rev-vdW-DF2//r2SCAN+rVV10 predicts that the reaction GaCH3(g) → GaCH3* (adsorption of a growth species) on clean Ge(001)-(2×1) surface (2.56 nm² cell) (remark: not checked against measurements) has an energy of adsorption (negative when energetically favourable) of -1.79 eV.
r2SCAN-D4//ωB97X-D3(BJ) gives the gas-phase ion-pair formation e⁻ + ZrMe(OMe) → Zr(OMe)⁺ + CH3⁻ + e⁻ (remark: not checked against measurements; a ground state's spin is unsure) a thermochemical threshold at 0 K of 8.75 eV.
r2SCAN+rVV10 predicts that the reaction HfCp(NMe2)3 → Hf(NMe2)3* + C5H5* (HfCp(NMe2)3 = (cyclopentadienyl)tris(dimethylamido)hafnium) on Co (0001), bare (0.84 nm² cell) (remark: this method missed its lab check on barriers; crowded by its periodic images; from a constrained structure, not a true saddle) has an activation barrier relative to the adsorbed state of 1.07 eV.
binary-encounter-Bethe (BEB) theory on Hartree-Fock orbitals with an ωB97M-V threshold predicts that gaseous MeSH (name: methanethiol) has a peak electron-impact total ionization cross section (TICS) of 7.09 Å².